First-principles data

Calculations on the titanium interstitial in 4H-carborundum (No. 186) (total spin moment of 1 μB in the +3 charge state and 2 μB in the +2 charge state) with r²SCAN (remark: the carrier changes its orbital on the way; from an extrapolated curve; such barriers missed their lab check, and real ones can be far lower) yield a classical capture barrier from the configuration-coordinate curves (electron capture at charge +3) of 2.37 eV and a classical capture barrier from the configuration-coordinate curves (hole capture at charge +2) of 0.00 eV.

With HISS, we obtain for a manganese–vacancy defect pair (Mn$_\text{Ga}$–V$_\text{Ga}$) in hexagonal gallium mononitride (total spin moment of 5 μB in the 0 charge state and 4 μB in the -1 charge state) (remark: the spin is unsure; from an extrapolated curve; such barriers missed their lab check, and real ones can be far lower) a classical capture barrier from the configuration-coordinate curves (hole capture at charge -1) of 0.54 eV.

With HISS, we obtain for scandium substituting for silicon in alpha-quartz silicon(IV) oxide (No. 154) (total spin moment of 1 μB in the 0 charge state and 0 μB in the -1 charge state) (remark: the carrier changes its orbital on the way; from an extrapolated curve; such barriers missed their lab check, and real ones can be far lower) a classical capture barrier from the configuration-coordinate curves (hole capture at charge -1) of 0.08 eV.

Calculations on iridium substituting for aluminum in alpha-aluminum(III) oxide (total spin moment of 1 μB in the -3 charge state and 0 μB in the -4 charge state) with HISS (remark: one charge is never the lowest (negative U); an unsure charge correction; one vibration describes it poorly; such barriers missed their lab check, and real ones can be far lower) yield a classical capture barrier from the configuration-coordinate curves (electron capture at charge -3) of 0.03 eV and a Marcus capture barrier (electron capture at charge -3) of 0.00 eV.

With HSE06, we obtain for the arsenic vacancy in cubic gallium monoarsenide (total spin moment of 0 μB in the +3 charge state and 1 μB in the +2 charge state) (remark: one charge is never the lowest (negative U); such barriers missed their lab check, and real ones can be far lower) a classical capture barrier from the configuration-coordinate curves (hole capture at charge +2) of 0.02 eV and a Marcus capture barrier (hole capture at charge +2) of 0.02 eV.

Calculations on nitrogen substituting for oxygen in m-hafnium(IV) oxide (3-fold Hf-coordinated O site, mean distance 2.08 Å, total magnetic moment 0 μB for q = +3 and 1 μB for q = +2, metastable configuration for q = +3) with r²SCAN (remark: one charge is never the lowest (negative U); a lower electronic state was found; one charge would lose its carrier to a band; from an extrapolated curve; such barriers missed their lab check, and real ones can be far lower) yield a classical capture barrier from the configuration-coordinate curves (electron capture at charge +3) of 2.43 eV.

Calculations on magnesium substituting for silicon in beta-trisilicon tetranitride (total spin moment of 2 μB in the 0 charge state and 1 μB in the -1 charge state) with HISS (remark: from an extrapolated curve; such barriers missed their lab check, and real ones can be far lower) yield a classical capture barrier from the configuration-coordinate curves (hole capture at charge -1) of 0.00 eV and a Marcus capture barrier (hole capture at charge -1) of 0.00 eV.

With HISS, we obtain for nitrogen substituting for oxygen in monoclinic gallium sesquioxide (3-fold Ga-coordinated O site, mean distance 1.91 Å, total magnetic moment 1 μB for q = +2 and 0 μB for q = +1, metastable configuration for q = +1) (remark: such barriers missed their lab check, and real ones can be far lower) a classical capture barrier from the configuration-coordinate curves (electron capture at charge +2) of 0.17 eV and a Marcus capture barrier (electron capture at charge +2) of 0.05 eV.

Calculations on a substitutional iridium atom in diamond-cubic germanium (No. 227) (total spin moment of 0 μB in the +1 charge state and 1 μB in the 0 charge state) with HISS (remark: the carrier changes its orbital on the way; from an extrapolated curve; such barriers missed their lab check, and real ones can be far lower) yield a classical capture barrier from the configuration-coordinate curves (electron capture at charge +1) of 0.59 eV.

With r²SCAN, we obtain for a substitutional platinum atom in diamond cubic elemental silicon (No. 227) (total spin moment of 1 μB in the +1 charge state and 0 μB in the 0 charge state) (remark: the spin is unsure; the carrier changes its orbital on the way; from an extrapolated curve; such barriers missed their lab check, and real ones can be far lower) a classical capture barrier from the configuration-coordinate curves (hole capture at charge 0) of 0.04 eV.

With HISS, we obtain for a tin–vacancy defect pair (Sn$_\text{Ga}$–V$_\text{O}$) in monoclinic indium gallium zinc oxide (No. 10) (cation-ordered structure, O site coordinated by 1 Ga + 3 In, average distance 2.15 Å, total magnetic moment 0 μB for q = +3 and 1 μB for q = +2, metastable configuration for q = +2) (remark: one charge is never the lowest (negative U); the pair isn't bound at some charges; from an extrapolated curve; such barriers missed their lab check, and real ones can be far lower) a classical capture barrier from the configuration-coordinate curves (electron capture at charge +3) of 0.04 eV, a Marcus capture barrier (electron capture at charge +3) of 0.01 eV and a Marcus capture barrier (hole capture at charge +2) of 0.09 eV.

With HISS, we obtain for the zinc vacancy in wurtzite zinc monoxide (No. 186) (total spin moment of 3 μB in the +1 charge state and 2 μB in the 0 charge state) (remark: from an extrapolated curve; such barriers missed their lab check, and real ones can be far lower) a classical capture barrier from the configuration-coordinate curves (electron capture at charge +1) of 0.46 eV.

Calculations on the hydrogen interstitial in monoclinic hafnium zirconate (No. 7) (total spin moment of 0 μB in the +1 charge state and 1 μB in the 0 charge state) with HSE06 (remark: one charge is never the lowest (negative U); from an extrapolated curve; such barriers missed their lab check, and real ones can be far lower) yield a classical capture barrier from the configuration-coordinate curves (electron capture at charge +1) of 0.10 eV and a Marcus capture barrier (electron capture at charge +1) of 0.12 eV.